First-principles data

[r2SCAN+rVV10] Re(10-10)/Bi2O2Se(112): smallest cross-interface atomic separation = 2.02 Å, interface dipole = 0.987 eV
[HSE06 + spin-orbit coupling] ZnO/Mg0.25Cd0.0625Zn0.6875O on ZnO(10−10): barrier height for electrons going from ZnO to Mg0.25Cd0.0625Zn0.6875O = 0.179 eV, computed bandgap of ZnO = 2.47 eV, computed bandgap of Mg0.25Cd0.0625Zn0.6875O = 2.88 eV
[r2SCAN+rVV10] R-3m GaGeTe(0001) on P-3m1 HfS2(0001): work of separation W_sep = 0.223 J/m², smallest cross-interface atomic separation = 3.66 Å, interface dipole = -0.489 eV
[r2SCAN+rVV10] Ti2AlC(0001)/CoGe(001): work of separation W_sep = 4.36 J/m², smallest cross-interface atomic separation = 2.16 Å, work function difference (Ti2AlC minus CoGe) = 0.869 eV
[r2SCAN+rVV10] Bi2Se3(0001)/CsN3(101), lattice match 2: work of separation W_sep = 0.180 J/m², smallest cross-interface atomic separation = 3.12 Å, interface dipole = 0.216 eV
[r2SCAN+rVV10 with HSE06 band edges] Bi2Ir2O7(111)/HfS2(0001) Schottky contact (remark: this method failed a lab check: a barrier's change between two metals on one substrate): barrier height ΦBn = 0.233 eV, barrier height ΦBp = 1.61 eV
[r2SCAN+rVV10 with HSE06 band edges] P4/mmm TiAlN2(110) [rock salt (100)] on P63mc BeO(10-10) (remark: this method failed a lab check: a barrier's change between two metals on one substrate): barrier height ΦBn = 3.92 eV, barrier height ΦBp = 5.68 eV
[r2SCAN with HSE06 band edges] Bi on a BeTe(001) substrate (remark: this method failed a lab check: a barrier's change between two contacts on one III–V crystal; this method failed a lab check: a barrier's change between two nitrides or other such compounds on Si or Ge): barrier height ΦBn = 2.01 eV, barrier height ΦBp = 0.401 eV